r2SCAN gives a substitutional Sb impurity at the S site (Sb_S) (next to 1 Cr and 2 In) in a sheet of InCrS3 (1 in 12) a mean distance from the doped site to its 3 nearest neighbours of 2.812 Å. r2SCAN gives a substitutional F impurity at the Si site (F_Si) (site 1 of 3) in orthorhombic BaSi2 (6.25% F) a mean distance from the doped site to its 3 nearest neighbours of 2.617 Å and a change in volume per atom of -2.052 %. r²SCAN+rVV10 gives Ge substituting for Se (site 2 of 4) in 4Hc-TaSe2 in P63mc (12.5% Ge) a mean distance from the doped site to its 3 nearest neighbours of 2.571 Å and a change in volume per atom of -3.295 %. r2SCAN predicts that a substitutional Al impurity at the As site (Al_As) in BaSbAs in #156 (1 in 9) (remark: doubtful: the cells may differ in a second way, such as a distortion that only some of them made, so their differences needn't come from the stated change) has a mean distance from the doped site to its 3 nearest neighbours of 2.665 Å and a change in volume per atom of -0.052 %. r2SCAN gives C substituting for O (next to 2 Ga and 1 Ir) in IrGaO4 in I41md (12.5% C) (remark: doubtful: the result may have an error that comes from the set-up or the analysis) a mean distance from the doped site to its 3 nearest neighbours of 2.099 Å. r2SCAN gives a substitutional Zn impurity at the Cu site (Zn_Cu) in CuNbO3 in #2 (1 in 6) (remark: doubtful: a label or description may not fit the structure that was computed) a mean distance from the doped site to its 3 nearest neighbours of 1.956 Å. rVV10 gives a substitutional As impurity at the Se site (As_Se) in Nb3WSeTe7 in #8 (1 in 4) a mean distance from the doped site to its 3 nearest neighbours of 2.613 Å. r²SCAN+rVV10 predicts that a substitutional C impurity at the S site (C_S) in 1T-NbS2 in #164 (2.78% C) has a mean distance from the doped site to its 3 nearest neighbours of 2.025 Å. r2SCAN gives a substitutional Cl impurity at the O site (Cl_O) (next to 1 Cu and 2 Mo) in CuMoO4-III (6.25% Cl) (remark: not the ground state) a mean distance from the doped site to its 3 nearest neighbours of 2.541 Å and a change in volume per atom of 30.82 %. r2SCAN gives Cl substituting for Se in Ga2Se2Te in I41md (1 in 12) a mean distance from the doped site to its 3 nearest neighbours of 2.882 Å and a change in volume per atom of 0.548 %. r2SCAN gives a substitutional Sn impurity at the Si site (Sn_Si) (3-fold site) in Yb3Si5 in #157 (1 in 15) (remark: doubtful) a mean distance from the doped site to its 3 nearest neighbours of 3.141 Å and a change in volume per atom of 2.648 %. r2SCAN gives a substitutional Cl impurity at the Se site (Cl_Se) (next to 1 Sn and 2 W) in a sheet of W2SnS4Se2 (25% Cl) (remark: doubtful: the result may have an error that comes from the set-up or the analysis) a mean distance from the doped site to its 3 nearest neighbours of 2.678 Å. r2SCAN gives a substitutional S impurity at the P site (S_P) (next to 3 B) in InBP2 in #160 (25% S) (remark: doubtful: the result may have an error that comes from the set-up or the analysis) a mean distance from the doped site to its 3 nearest neighbours of 2.313 Å. rVV10 predicts that a substitutional S impurity at the O site (S_O) (next to 1 Se and 2 V) in H2VSeO5 in #2 (1 in 20) has a mean distance from the doped site to its 3 nearest neighbours of 2.350 Å and a change in volume per atom of 6.818 %.